gas-phase bond cleavage in TiH2Cl2⁻ yielding TiHCl2 + H⁻
functional: ωB97M-V//ωB97X-D3(BJ)
remark: not checked against measurements
ΔE_diss(0 K): 3.79 eV

diamond cubic Si [Fd-3m], interstitial As, net spin 0 μB at charge +1 and 1 μB at charge 0
functional: DD-r²SCAN
remark: such values missed their lab check
structural relaxation energy of the q = +1 state from the atomic positions of the q = 0 state: 0.26 eV
structural relaxation energy of the q = 0 state from the atomic positions of the q = +1 state: 0.34 eV

amorphous HfO2 with 6.7 OH per 100 Å² of surface, reaction O-H* + HfCp(NMe2)3 → O-Hf(C5H5)(NMe2)2* + HNMe2 (HfCp(NMe2)3 = (cyclopentadienyl)tris(dimethylamido)hafnium) at a full inhibitor layer of iodoethane (bound by EtI → C2H5* + I*; 1.7 per nm²), less one molecule per cell,, 1.19 nm² slab cell, gas phase at 10 Pa
functional: transition-state theory on r²SCAN+rVV10
remark: not checked against measurements; one patch of a glass that a learned potential made; with estimated vibrations
log10 of the net rate per site in s⁻¹ at 150 °C, for this reaction in the absence of competing ones: 4.1
log10 of the net rate per site in s⁻¹ at 250 °C, for this reaction in the absence of competing ones: 3.5
log10 of the net rate per site in s⁻¹ at 350 °C, for this reaction in the absence of competing ones: 1.9

interstitial O atom beneath the Rh(110) surface, O: 1.6 at./nm², strongest-binding site ≤ 2.15 Å deep
functional: rev-vdW-DF2
max. host atom displacement: 0.70 Å
host-lattice strain energy: 1.39 eV

product complex (PC) for the silylation AlH(CH3)2(g) + Si2Cl6(g) → Al(SiCl3)(CH3)2(g) + SiHCl3(g), spin multiplicity 1
functional: PW6B95-D3(BJ)//ωB97X-D3(BJ)
remark: not checked against measurements
ΔH_298 with respect to the isolated reactants: -61.9 kJ/mol

gas-phase dissociative ionization e⁻ + Hf(OMe)4(NCMe) → Hf(OMe)4 + MeCN⁺ + 2 e⁻, NCMe: acetonitrile
functional: ωB97M-V//ωB97X-D3(BJ)
remark: not checked against measurements
minimum energy thermochemically required for the reaction at 0 K: 12.17 eV

Si22C22O33H66 model of organosilicate glass (SiCOH) with a methyl-to-silicon ratio of 1, reaction Si-CH3 + H2 → Si-H + CH4 of one molecule with one Si-CH3 bond, a single 1.85 Å bond, picked for its low TS energy, between the attacked Si (bound to 2 O, 2 C) and the leaving C (bound to 3 H, 1 Si, angles to the bond 111°, 111°, 113°)
functional: r²SCAN on r²SCAN+rVV10 geometries
remark: the same calculation in r2SCAN+rVV10 missed its lab check on reaction energies; the glass is a bond-switching model
reaction energy (relative to the gas-phase molecule and pristine glass, by-product in the gas phase, negative if exothermic): -0.17 eV

V_O + H near the interface of a-Al2O3 on a-In3GaZn2O8, 0.4 Å from interface 1 on the amorphous In3GaZn2O8 side
functional: HISS
remark: one site in one model; one charge is only metastable; the glass itself may hold the carrier; the passivant doesn't stay bonded at the defect; its depth differs with its charge; the same calculation in HSE06 missed its lab check
(+3/+1) charge transition level above the a-In3GaZn2O8 VBM: 3.33 eV